Computed values

Crystal; System; Method; Remark; Harmonic free energy of adsorption at 10 Pa (200 °C) [eV]; Harmonic free energy of adsorption at 10 Pa (300 °C) [eV]; Harmonic free energy of adsorption at 10 Pa (400 °C) [eV]
Al(CH3)Cl2 adsorbed on the Al-terminated NiAl(100) surface; -; r2SCAN+rVV10//rev-vdW-DF2; the same calculation in rev-vdW-DF2 missed its lab check on binding energies; -1.43; -1.16; -0.90
CH3C(O)CHCCH2 adsorbed on the Al/Cu-terminated (001) surface of η2-CuAl, indexed with b < c < a; -; rev-vdW-DF2; this method missed its lab check on binding energies; -1.76; -1.46; -1.15
Rh(hfac)(CO)2 at Rh(100); hfac: hexafluoroacetylacetonate; optB88-vdW//rev-vdW-DF2; the same calculation in rev-vdW-DF2 missed its lab check on binding energies; -2.76; -2.44; -2.12
AlH2(CH3) adsorbed on Al/Cu-terminated θ-CuAl2(101); -; rev-vdW-DF2; this method missed its lab check on binding energies; -0.32; -0.06; 0.20
ZrBr3 adsorbed on Al-terminated D023-ZrAl3(110); -; RPBE//rev-vdW-DF2; the same calculation in rev-vdW-DF2 missed its lab check on binding energies; -0.51; -0.23; 0.05
Al(N(CH3)2)2(Me-amd) adsorbed on Al-terminated Ni2Al3(10-11); Me-amd: N,N'-dimethylacetamidinate; optB88-vdW//rev-vdW-DF2; the same calculation in rev-vdW-DF2 missed its lab check on binding energies; -1.47; -1.08; -0.69
CH3I adsorbed on Ni/Si-terminated NiSi(010) (axes b < a < c); -; rev-vdW-DF2; this method missed its lab check on binding energies; 0.44; 0.66; 0.88